DFT results

crystal & symmetry & theory & hole effective mass (harmonic mean over directions) [m_0] \\
\hline
Ga$_{3}$Al$_{2}$P$_{3}$Sb$_{2}$ & Imm2 & optPBE-vdW & 0.264 \\